Calculations on cubic SrRuO3 (Pm-3m) with DFT (PBE) (remark: doubtful: it includes the strain energy of another functional's geometry) yield an energy difference ΔE with respect to the Imma phase of 32.70 meV/atom.
With PET-MAD-S 1.6 (machine-learned potential), we obtain for WMo (Imma) (input structure in space group C2/m) an energy difference ΔE with respect to the Imma phase of 0.00 meV/atom.
Calculations on α-quartz silica (P3221) with MACE-MPA-0+D3(BJ) (machine-learned potential) yield an energy difference ΔE with respect to the Imma phase of -42.80 meV/atom.
With DFT (r2SCAN), we obtain for LaTiNO2 (Pmma) (remark: doubtful: it includes the strain energy of another functional's geometry) an energy difference ΔE with respect to the Imma phase of -19.36 meV/atom.
Calculations on VS2 (vanadium disulfide) (Pa-3) with DFT (PBE) (remark: doubtful: it includes the strain energy of another functional's geometry) yield an energy difference ΔE with respect to the Imma phase of -50.37 meV/atom.
With DFT (LDA), we obtain for magnesium aluminate spinel (Fd-3m) (remark: doubtful: it includes the strain energy of another functional's geometry) an energy difference ΔE with respect to the Imma phase of -44.03 meV/atom.
Calculations on ilmenite-type cadmium titanate with DFT (PBEsol) yield an energy difference ΔE with respect to the Imma phase of -40.46 meV/atom.
With DFT (PBE), we obtain for YAlSe3 (R-3c) (remark: doubtful: it includes the strain energy of another functional's geometry) an energy difference ΔE with respect to the Imma phase of 23.64 meV/atom.
With rigid-ion Morse (force field), we obtain for BaSnO3 (Imma) (started as Pnma) an energy difference ΔE with respect to the Imma phase of 0.00 meV/atom.
Calculations on rutile magnesium fluoride with DFT (PBE) yield an energy difference ΔE with respect to the Imma phase of -95.73 meV/atom.
Calculations on MgSn2O4 (C2/m) with SevenNet-0 (machine-learned potential) yield an energy difference ΔE with respect to the Imma phase of 27.94 meV/atom.
Calculations on Mg2SnO4 (Pbam) with AM05 yield an energy difference ΔE with respect to the Imma phase of 25.40 meV/atom.